DFT results

formula, symmetry, system, method, remark, formation energy [eV]
LaCuGa, P31m, "neutral Ga vacancy, 27-atom cell, from the pure elements", r2SCAN+SOC, doubtful: it includes the strain energy of another functional's geometry, 1.98